Compound & Space group & System & Theory & Remark & Result \\
\hline
hexagonal SrIn₂P₂ & P6₃/mmc, No. 194 & - & ensemble Monte Carlo (on r²SCAN's valleys corrected by HSE06) & - & average electron velocity over the first 50 nm at 100 kV/cm 2.59 10⁷ cm/s; electron drift velocity at 100 kV/cm 0.76 10⁷ cm/s \\
Mg3CdSe4 & P-43m & - & ensemble Monte Carlo (on r²SCAN's valleys corrected by HSE06) & - & average electron velocity over the first 50 nm at 100 kV/cm 2.03 10⁷ cm/s; electron drift velocity at 100 kV/cm 1.60 10⁷ cm/s \\
LiAlTe2 & I-42d & bands: hse06, direction: fastest, kelvin: 300, field: 100, length: 50, height: 0.28 & ensemble Monte Carlo (on r²SCAN's valleys corrected by HSE06, with an input set by hand) & with an input chosen by hand & average electron velocity over the first 50 nm at 100 kV/cm 0.89 10⁷ cm/s; Monte Carlo electron mobility along the field 160 cm²/(V s) \\
rutile GeO₂ & - & bands: hse06, direction: fastest, kelvin: 300, field: 100, length: 50 & ensemble Monte Carlo (on r²SCAN's valleys corrected by HSE06) & - & average electron velocity over the first 50 nm at 100 kV/cm 1.49 10⁷ cm/s; Monte Carlo electron mobility along the field 460 cm²/(V s) \\
MgGeAs2 & I-42d & bands: hse06, direction: fastest, kelvin: 300, field: 100, length: 50, deformation: 0.5 & ensemble Monte Carlo (on r²SCAN's valleys corrected by HSE06, with an input set by hand) & with an input chosen by hand & average electron velocity over the first 50 nm at 100 kV/cm 2.37 10⁷ cm/s; Monte Carlo electron mobility along the field 4100 cm²/(V s) \\
tetragonal CuHg₂AlS₄ & I4̄, No. 82 & - & ensemble Monte Carlo (on r²SCAN's valleys corrected by HSE06) & - & average electron velocity over the first 50 nm at 100 kV/cm 2.71 10⁷ cm/s; electron drift velocity at 100 kV/cm 1.12 10⁷ cm/s \\
CdSc2S4 & Fd-3m & - & ensemble Monte Carlo (on r²SCAN's valleys corrected by HSE06) & - & average electron velocity over the first 50 nm at 100 kV/cm 1.19 10⁷ cm/s; electron drift velocity at 100 kV/cm 1.30 10⁷ cm/s \\
orthorhombic Ca₂ZnP₂ & Cmc2₁, No. 36 & - & ensemble Monte Carlo (on r²SCAN's valleys corrected by HSE06) & - & average electron velocity over the first 50 nm at 100 kV/cm 2.17 10⁷ cm/s; electron drift velocity at 100 kV/cm 1.85 10⁷ cm/s \\
orthorhombic MgZn₂S₃ & Cmc2₁, No. 36 & - & ensemble Monte Carlo (on r²SCAN's valleys corrected by HSE06) & - & average electron velocity over the first 50 nm at 100 kV/cm 1.793 10⁷ cm/s; electron drift velocity at 100 kV/cm 1.79 10⁷ cm/s \\
orthorhombic CuGaSeS & I2₁2₁2₁, No. 24 & - & ensemble Monte Carlo (on r²SCAN's valleys corrected by HSE06) & - & average electron velocity over the first 50 nm at 100 kV/cm 3.19 10⁷ cm/s; electron drift velocity at 100 kV/cm 0.78 10⁷ cm/s \\
monoclinic Cu₂MgSiSe₂S₂ & C2, No. 5 & bands: hse06, direction: fastest, kelvin: 300, field: 100, length: 50, height: 0.62 & ensemble Monte Carlo (on r²SCAN's valleys corrected by HSE06, with an input set by hand) & with an input chosen by hand & average electron velocity over the first 50 nm at 100 kV/cm 2.22 10⁷ cm/s; Monte Carlo electron mobility along the field 700 cm²/(V s) \\
ZnIn2SnP4 & I-42m & - & ensemble Monte Carlo (on r²SCAN's valleys corrected by HSE06) & - & average electron velocity over the first 50 nm at 100 kV/cm 4.02 10⁷ cm/s; electron drift velocity at 100 kV/cm 0.94 10⁷ cm/s \\
trigonal MgBe₂P₂ & P3̄m1, No. 164 & bands: hse06, direction: fastest, kelvin: 300, field: 100, length: 50, alpha: 0.37 & ensemble Monte Carlo (on r²SCAN's valleys corrected by HSE06, with an input set by hand) & with an input chosen by hand, with couplings borrowed from higher states & average electron velocity over the first 50 nm at 100 kV/cm 1.64 10⁷ cm/s; Monte Carlo electron mobility along the field 400 cm²/(V s) \\